First-principles data

infinite-layer CaCuO2, -2% uniaxial strain along [100] | rev-vdW-DF2 | electronic density of states near the Fermi level (within about 0.2 eV) 0.177 states/eV per atom | mean Fermi velocity ⟨vF⟩ 6.716 10⁵ m/s | ΔE vs. the undeformed cell 3.810 meV per atom | uniaxial stress (tension positive) -5.077 GPa
CsTlTiCl5Br (Imm2) | PBEsol | calculated Eg^dir 1.796 eV
Al3BN3P (P3m1), on the lattice of Ga3BN3P | HSE06 | calculated Eg^dir 2.019 eV
FeNi5 (P-62m) | MEAM (force field) | isotropic shear modulus μ (Hill approximation) 82.10 GPa | Hill-averaged Young's modulus 214.0 GPa | C11 303.9 GPa | C12 137.7 GPa | C13 103.9 GPa | C33 331.7 GPa
LaRh2NiB (P4/mmm), on the lattice of ScRh2NiB | r²SCAN+rVV10 | electronic density of states near the Fermi level (within about 0.2 eV) 0.136 states/eV per atom | maximum site-projected spin moment 0.000 Bohr magnetons
SrGeN2 (I-42d) | PET-OMat-S+D3(BJ) (machine-learned potential) | volume per atom 14.3 Å3/atom
Hf2SnN MAX phase | SevenNet-0 (machine-learned potential) | minimum optical phonon frequency ω_min at the Γ point (imaginary modes negative) 34.34 1/cm
FeCu5Pt2 (I4/mmm) | EAM (force field) (remark: not the ground state) | isotropic shear modulus μ (Hill approximation) 47.42 GPa | Hill-averaged Young's modulus 129.4 GPa | ω_max(Γ) of the simulation cell 277.1 1/cm | Poisson's ratio (Voigt–Reuss–Hill average) 0.365 | isotropic aggregate VP 4.081 km s⁻¹ | polycrystalline transverse sound velocity 1.883 km s⁻¹